Simulation summary

[HSE06 hybrid DFT] Pd₂ZrPb₃ (space group Fmm2, #42): energy of formation = -0.3 eV per atom